DFT results

Calculations on Si₃H₈ on Co/Si-terminated CoSi(100) with preadsorbed Cp (1.9 nm⁻²) (surface cell area 1.56 nm²) with rev-vdW-DF2 (remark: this method missed its lab check on clean surfaces; an adsorbate has partly split; an adsorbed state may be short-lived; it may split as it lands) yield an adsorption energy ΔE_ads (exothermic negative) of -3.12 eV.
Calculations on the band of the antisymmetric C-H stretch of CH3 bonded to C (12 modes per cell) at the reacting site after the step O-H* + Hf(OiPr)4 → O-Hf(OiPr)3* + iPrOH on OH-terminated α-cristobalite SiO₂(101) with 4.9 single Si-OH groups per nm² (cell area 1.6 nm²) with r2SCAN+rVV10 (remark: not checked against measurements; the product may have lower forms) yield an infrared band strength per cell for out-of-plane polarisation of 71 km/mol.
With optB88-vdW//rev-vdW-DF2, we obtain for the reaction Co(CO)3(NO)* → Co(CO)2(NO)* + CO* on Si-terminated CoSi2(111) precovered with 2.7 N(CH3)2 per nm² (1.12 nm² cell) (remark: the same calculation in rev-vdW-DF2 missed its lab check on clean surfaces' barriers; DFT didn't follow the whole path; the clean surface's value is doubtful; it binds differently on the clean surface) a transition-state energy relative to that on the clean surface, both referenced to the gas phase of -0.32 eV.
Calculations on Zn_Hf in ordered Hf₀.₅Zr₀.₅O₂ [Pc] (net spin moment: 0 μB for charge 0, 1 μB for charge -1) with DD-r2SCAN (remark: a lower electronic state was found; one charge is never the lowest (negative U); one vibration describes it poorly; the carrier changes its orbital on the way; the host also self-traps holes; such barriers missed their lab check, and real ones can be far lower) yield a classical barrier for hole capture at charge state -1 (configuration-coordinate diagram) of 0.42 eV and a ΔEb for h⁺ capture (Marcus), initial charge state -1 of 0.20 eV.